According to r2SCAN+rVV10, Bi1 Fr1 Te2 [R3̄m] has a ΔE_hull of 0.0 meV atom⁻¹, a ρ_calc of 6.92 g/cm³ and a ΔHf (incl. SOC) of -0.645 eV atom⁻¹.

According to r2SCAN+U+rVV10, Br2 F1 Ti1 [Immm] has an electron effective mass along b of 1.4 m0 and an electron effective mass along [100] of 2.8 m0.

At the r2SCAN level, Ag3 Cl6 F2 Ir1 [C2/m] shows an avg. Bader vol. (Ag) of 18.6 Å3, an avg. Bader vol. (Ir) of 14.0 Å3, an avg. Bader vol. (Cl) of 25.3 Å3 and an avg. Bader vol. (F) of 14.6 Å3.

At the r2SCAN+rVV10 level, Cl3 Pb1 [Pmmn] shows a Pb 6s contribution to N(EF) in states per eV per Pb atom of 0.002, a Pb 6p contribution to N(EF) in states per eV per Pb atom of 0.004 and a Cl 3p contribution to N(EF) in states per eV per Cl atom of 0.14.